{"compound": "La2CuGa4Al3", "space_group": "C222, No. 21", "system": "Ni_Al defect (5-fold site), 1/9 substitution", "method": "HSE06", "density of states within about 0.4 eV of the Fermi level [states/eV per atom]": 0.238}
{"compound": "Ir2Zn2Ga", "space_group": "P4/mbm", "method": "HSE06", "density of states within about 0.4 eV of the Fermi level [states/eV per atom]": 0.208}
{"compound": "FePtPdCu", "space_group": "I-4m2, No. 119", "method": "MS-PBEl", "density of states within about 0.4 eV of the Fermi level [states/eV per atom]": 0.446, "spin polarisation near the Fermi level [%]": -34.87, "largest spin moment on one atom [μB]": 3.331}
{"compound": "TaMoS2Se2", "system": "I substituting for S (next to 2 Mo and 1 Ta) in a sheet, 1 in 12", "method": "TASK", "density of states within about 0.4 eV of the Fermi level [states/eV per atom]": 0.343}